Simulation summary

We ran r²SCAN+rVV10 on monoclinic BaMgPb11 in C2/m and found that its bulk modulus is 42 GPa. We ran r²SCAN+rVV10 on tetragonal In4SbTe3 in I4/mmm and found that its bulk modulus is 53 GPa.